{"formula": "cubic silicon (Si)", "sg": "#227", "case": "interstitial Li at the (111) extrinsic stacking fault, charge +1, relative to its lowest site in the bulk", "xc": "PBEsol on rescaled r2SCAN geometries (VASP)", "remark": "not checked against measurements", "site energy (0.4 Å from the fault's middle, beside 4 Si) [eV]": -0.026, "site energy (3.2 Å from the fault's middle, beside 6 Si) [eV]": -0.143}
{"formula": "rearranged NH2/NH-functionalized a-Si3N4 surface", "case": "one impact of a neutral 15 eV Ar atom, incident along the normal, on a line that passes 1.12 Å from N 4.2 Å below the top and 0.41 Å from Si 5.2 Å below the top, slab at 0 K, depths below the host's highest atom, negative above it", "xc": "r2SCAN molecular dynamics", "remark": "one trajectory, not a mean; a learned potential made the glass", "distance from the projectile to its nearest atom (at 1.3 fs) [Å]": 3.00, "distance from the projectile to its nearest atom (at 8.8 fs) [Å]": 2.59, "distance from the projectile to its nearest atom (at 16.3 fs) [Å]": 2.33, "distance from the projectile to its nearest atom (at 23.8 fs) [Å]": 2.29, "distance from the projectile to its nearest atom (at 31.3 fs) [Å]": 2.42, "distance from the projectile to its nearest atom (at 38.8 fs) [Å]": 2.37}
{"formula": "indium gallium oxide (amorphous, 1 In per 1 Ga)", "case": "O atom (neighbours Ga at 2.06 Å (which has 4 O), In at 2.12 Å (6 O), In at 2.27 Å (5 O), In at 2.29 Å (7 O); 3.04 Å from the defect) at an O vacancy (charge +1; the missing O was bonded to 1 In and 2 Ga; nearest metals Ga at 1.7 Å, Ga at 1.8 Å, In at 2.5 Å, In at 3.5 Å and In at 3.8 Å)", "xc": "r2SCAN", "remark": "a learned potential made the glass; this form is never the stable one in HSE06", "net s spin on the atom (in its PAW sphere) [electrons]": 0.005, "net p spin on the atom (in its PAW sphere) [electrons]": 0.051}
{"formula": "a free-standing (0001) film of 7 cation layers cut from α (corundum, R-3c) Al2O3", "case": "indexed on a 4.8 × 4.8 × 13.0 Å cell, 2×2 cell, bare", "xc": "r2SCAN+rVV10", "remark": "this method missed its lab check", "change from the bulk in the spacing between cation layers 1 and 2 (counted from the surface, mean of both faces) [%]": -20.5, "change from the bulk in the spacing between cation layers 2 and 3 (counted from the surface, mean of both faces) [%]": 3.2, "change from the bulk in the spacing between cation layers 3 and 4 (counted from the surface, mean of both faces) [%]": 0.4}
{"formula": "amorphous indium gallium zinc oxide with an atomic ratio of In:Ga:Zn = 4:1:1", "case": "In atom (bonded to 5 O; 3.90 Å from the defect) at interstitial H (charge -1; as a hydroxyl; nearest metals In at 2.3 Å, Zn at 2.4 Å, In at 2.6 Å, In at 2.7 Å and In at 3.4 Å)", "xc": "r2SCAN", "remark": "such values missed their lab check, which had only other elements; a learned potential made the glass; it may ionize in a larger cell; metals trap two of the electrons, and in HSE06 such forms are almost never as stable as charge +1; includes a lasting rearrangement of the glass", "quadrupole coupling C_Q of ¹¹⁵In [MHz]": -208, "field-gradient asymmetry η": 0.76}
{"formula": "indium zinc oxide (amorphous, 1 In per 5 Zn)", "case": "O atom (bonded to 4 Zn; 3.81 Å from the defect) at interstitial H (charge +1; as a hydroxyl; nearest metals Zn at 2.4 Å, In at 2.8 Å, Zn at 2.8 Å, Zn at 2.8 Å and In at 2.9 Å)", "xc": "r2SCAN", "remark": "such values missed their lab check; a learned potential made the glass; includes a lasting rearrangement of the glass", "quadrupole coupling C_Q of ¹⁷O [MHz]": -3.07, "field-gradient asymmetry η": 0.39}
{"formula": "Mo(110) with 0.9 F per nm² on its terrace", "case": "etch step *MoF3 + *F → MoF4(g) (the Mo is an adatom, and takes F from the terrace), 1.12 nm² cell", "xc": "r2SCAN+rVV10", "remark": "the open-shell product is less sure", "zero-point correction to the reaction energy (to the separated products) [eV]": -0.03}
{"formula": "tetragonal AlBaGeF", "sg": "#129", "case": "r2SCAN structure", "xc": "LAK + Boltzmann transport with a constant mean free path", "remark": "the same calculation in r2SCAN missed its lab check; the mean Hall coefficient's sign depends on the scattering that is assumed; may not be converged; so anisotropic that a polycrystal's value can lie far from the mean; numerically unsure, as it hardly conducts in one direction", "ordinary weak-field Hall coefficient at 295 K (negative if electron-like) (field along a) [×10⁻¹⁰ m³/C]": 70.1, "ordinary weak-field Hall coefficient at 295 K (negative if electron-like) (field along c) [×10⁻¹⁰ m³/C]": 19.8, "ordinary weak-field Hall coefficient at 295 K (negative if electron-like) (averaged over directions) [×10⁻¹⁰ m³/C]": 53.3}
{"formula": "stepped Al(100) surface with a single Cu adatom at a close-packed step", "xc": "r2SCAN+rVV10", "distance to the nearest Al atom (at the step's foot) [Å]": 2.39, "magnitude of its Hirshfeld spin moment (at the step's foot) [μB]": 0.00}
{"formula": "fluorinated w-ZnO(10-10) (11.9 F/nm²)", "case": "reaction Zn* + F* + iPrOH(g) → Zn(OiPr)* + HF(g) at a top Zn atom (originally bonded to 4 F and 1 O), 1.34 nm² cell", "xc": "ωB97M-V//r2SCAN+rVV10", "remark": "not checked against measurements; the surface is metastable, as it has a lower form", "reaction energy of the ligand's uptake [eV]": -0.32}
{"formula": "SiClN(C(CH3)(NCH3))(CH3) adsorbed on Co/Si-terminated CoSi(100)", "xc": "rev-vdW-DF2", "shortest bond from adsorbate N to surface Co [Å]": 1.94, "shortest bond from adsorbate N to surface Si [Å]": 1.99, "shortest bond from adsorbate Si to surface Co [Å]": 2.15, "shortest bond from adsorbate Si to surface Si [Å]": 2.51, "longest C-N bond length within the adsorbate [Å]": 1.48, "C-C bond length within the adsorbate [Å]": 1.50}
{"formula": "3C-silicon carbide", "sg": "#216", "case": "cadmium incorporated on the silicon sublattice, charge -2, no free-carrier scattering, 1e20 defects/cm³", "xc": "r2SCAN + T-matrix and Boltzmann transport", "remark": "this method missed its lab check on dopants that give free carriers", "mean phonon-defect scattering rate from the mass change alone (2 THz) [ns⁻¹]": 0.75, "mean phonon-defect scattering rate from the mass change alone (3 THz) [ns⁻¹]": 5.8, "mean phonon-defect scattering rate from the mass change alone (4 THz) [ns⁻¹]": 40, "mean phonon-defect scattering rate from the mass change alone (6 THz) [ns⁻¹]": 350, "mean phonon-defect scattering rate from the mass change alone (8 THz) [ns⁻¹]": 85, "mean phonon-defect scattering rate from the mass change alone (12 THz) [ns⁻¹]": 58}